First-principles data

HSE06 (relaxed in HSE06) gives a peroxide defect formed by hole self-trapping (charge state +2) in a-InGaZnO4 (cooling rate 3 K/ps) (within a few Å of a VBM O site, initial bond lengths: O–Zn 1.86 Å, O–In 2.03 and 2.10 Å) (remark: a learned potential made the glass; not checked against measurements, and a related check on crystals missed; one site in one model) a U_eff of -1.11 eV.